## monoclinic Si3Ge3N8 in Pm, #6, germanium-site bismuth (Bi_Ge) (site 1 of 3), substitution level 1/6
DFT (r2SCAN) results
remark: doubtful
M_tot per cell: 1 μB

## trigonal GaInAs2 in P3m1, #156, gallium-site lead (Pb_Ga), substitution level 1/9
hybrid DFT (HSE06) results
M_tot per cell: 1 μB
largest single-site spin moment (m_max): 0.044 μB

## antifluorite magnesium germanide in Fm-3m, #225, germanium-site aluminum (Al_Ge), substitution level 1/8
DFT-PBE results
remark: doubtful
M_tot per cell: 0.396 μB
largest single-site spin moment (m_max): 0.072 μB

## MgIn2Se4 in R-3m, Ag substituting for Mg, 1 in 4
r2SCAN+rVV10 results
remark: doubtful: the moment doesn't fit the electron count, so bands are partly filled on this k-mesh
M_tot per cell: 0.778 μB
largest single-site spin moment (m_max): 0.143 μB

## orthorhombic VMnO4 in Cmmm, #65, vanadium-site titanium (Ti_V), 25% Ti doping
PBE+U results
M_tot per cell: 15 μB
largest single-site spin moment (m_max): 3.155 μB

## GeBi2S2Te2, Cl substituting for S (6-fold site) in a sheet, 1 in 8
DFT-PBE results
remark: doubtful
M_tot per cell: 0.000 μB
largest single-site spin moment (m_max): 0.000 μB

## InGaAlP3 in P3m1, neutral P vacancy (next to 3 Al and 1 Ga), 24-atom cell
DFT-PBE results
remark: doubtful: the moment doesn't fit the electron count, so bands are partly filled on this k-mesh
M_tot per cell: 0.778 μB
largest single-site spin moment (m_max): 0.045 μB

## orthorhombic Mg3PAs in Pmm2, #25, neutral vacant magnesium site (Va_Mg) (site 1 of 3), calculated in a cell of 30 atoms
DFT (r2SCAN) results
remark: doubtful
M_tot per cell: 1.912 μB

## SiO2 in C2, Al substituting for Si (site 1 of 3), 1 in 8
DFT-PBE results
M_tot per cell: 1 μB
largest single-site spin moment (m_max): 0.237 μB

## trigonal Zn2MgS3 in P3m1, #156, neutral vacant magnesium site (Va_Mg), calculated in a cell of 24 atoms
DFT-PBEsol results
remark: doubtful: the moment doesn't fit the electron count, so bands are partly filled on this k-mesh
M_tot per cell: 1.038 μB
largest single-site spin moment (m_max): 0.168 μB

## orthorhombic ZnMg5O6 in Amm2, #38, neutral vacant zinc site (Va_Zn), calculated in a cell of 48 atoms
DFT-PBEsol results
remark: doubtful: the moment doesn't fit the electron count, so bands are partly filled on this k-mesh
M_tot per cell: 1.093 μB
largest single-site spin moment (m_max): 0.152 μB

## monoclinic BiSb3Se2Te4 in Cm, #8, neutral antisite selenium on the antimony sublattice (Se_Sb) (site 3 of 3), calculated in a cell of 30 atoms
PBE+D3(BJ) results
remark: doubtful
M_tot per cell: 0.101 μB
largest single-site spin moment (m_max): 0.020 μB

## trigonal AlGa4InP6 in P3m1, #156, neutral antisite aluminum on the phosphorus sublattice (Al_P) (site 2 of 6), calculated in a cell of 36 atoms
DFT-PBEsol results
remark: doubtful
M_tot per cell: 0.250 μB
largest single-site spin moment (m_max): 0.020 μB

## rhombohedral Mn3MgLi2O8 in R-3m, #166, neutral hydrogen in an interstitial position (H_i), calculated in a cell of 28 atoms
DFT-PBEsol results
M_tot per cell: 17 μB
largest single-site spin moment (m_max): 2.689 μB

## monoclinic Cd3S2Se in C2, #5, selenium-site bismuth (Bi_Se), substitution level 1/4
r2SCAN+D4 results
remark: doubtful: the moment doesn't fit the electron count, so bands are partly filled on this k-mesh
M_tot per cell: 0.778 μB
largest single-site spin moment (m_max): 0.239 μB

## monoclinic GeSi4 in Cm, #8, neutral vacant silicon site (Va_Si) (site 7 of 8), calculated in a cell of 30 atoms
MS2 results
remark: doubtful: the moment doesn't fit the electron count, so bands are partly filled on this k-mesh
M_tot per cell: 0.666 μB
largest single-site spin moment (m_max): 0.164 μB

## Ga5P3AsSb in Cm, neutral P vacancy (site 2 of 3), 30-atom cell
DFT (r2SCAN) results
remark: doubtful
M_tot per cell: 1.001 μB
largest single-site spin moment (m_max): 0.136 μB

## hexagonal Al2SeS in P-6m2, #187, selenium-site phosphorus (P_Se), 12.5% P doping
revPBE+D3(BJ) results
remark: doubtful
M_tot per cell: 0.923 μB

## ZnSiN2 in P3m1, C substituting for N (next to 1 Si), under +3.6% of biaxial strain in the (0001) plane (on the ordered crystal's own axes), 1 in 18
DFT-PBEsol results
remark: doubtful: the moment doesn't fit the electron count, so bands are partly filled on this k-mesh
M_tot per cell: 0.778 μB
largest single-site spin moment (m_max): 0.160 μB

## Hf4ZrTi3S16 in P-3m1, neutral Li interstitial, 24-atom cell
optB88-vdW results
remark: doubtful
M_tot per cell: 0.024 μB
largest single-site spin moment (m_max): 0.006 μB

## monoclinic GaAlB4N6 in Pm, #6, neutral vacant nitrogen site (Va_N) (site 3 of 6), calculated in a cell of 24 atoms
DFT (r2SCAN) results
M_tot per cell: 0.999 μB
largest single-site spin moment (m_max): 0.314 μB

## alpha-silicon nitride, nitrogen-site sulfur (S_N) (site 4 of 4), substitution level 1/16
DFT-PBE results
remark: doubtful: the moment doesn't fit the electron count, so bands are partly filled on this k-mesh
M_tot per cell: 0.888 μB
largest single-site spin moment (m_max): 0.051 μB

## trigonal Al4SeS3 in P3m1, #156, aluminum-site cadmium (Cd_Al) (site 1 of 4), substitution level 1/16
PBE+D3(BJ) results
remark: doubtful: the moment doesn't fit the electron count, so bands are partly filled on this k-mesh
M_tot per cell: 0.780 μB
largest single-site spin moment (m_max): 0.039 μB

## zirconium disulfide, neutral vacant sulfur site (Va_S) in a sheet, calculated in a cell of 36 atoms
DFT-PBEsol results
remark: doubtful
M_tot per cell: 0.470 μB
largest single-site spin moment (m_max): 0.026 μB